{"compound": "Fe2Al3Si3", "space_group": "P21/c, No. 14", "system": "V_Si^× center, Wyckoff 4e, x = 0.18, y = 0.62, z = 0.65, silicon-rich growth conditions", "method": "DFT-r2SCAN", "defect formation enthalpy ΔHf [eV]": 1.06}
{"compound": "fcc palladium", "system": "dilute Nb impurity", "method": "DFT-r2SCAN", "remark": "it replaces Pd", "heat of solution with respect to the pure elemental solute [eV]": -2.56, "ΔH_sol at saturation [eV]": 0.13, "solute misfit volume [Å³ per solute atom]": 0.6, "magnetic moment of the solute atom [Bohr magnetons]": -0.1}
{"compound": "CaMg3SiN4", "space_group": "I41/a, No. 88", "system": "V_Ca center, at the defect's most favorable μ limit", "method": "r²SCAN with HSE06 band edges", "remark": "further charges may be stable", "defect formation energy of the -1 charge state for EF at the valence band edge [eV]": 4.87, "defect formation energy of the -2 charge state for EF at the valence band edge [eV]": 6.01}
{"compound": "orthorhombic silicon disulfide", "system": "H_i center, at the defect's most favorable μ limit", "method": "r²SCAN+rVV10 with HSE06 band edges", "formation energy ΔEf with the Fermi level at the center of the bandgap [eV]": 2.06}